With B3LYP-D4/C-PCM with no outer waters, we obtain for [Sb(C₃H₂O₄)(OH)₄]- (solvent: water) (octahedral, singlet, ligand bound by 2 carboxyl O; ligand, in any protonation state: malonate) a distance from the Sb center to the coordinated carboxyl oxygen of 2.085 Å, a minimum Sb–OH bond distance of 1.983 Å and a d_max(Sb–OH) of 1.995 Å.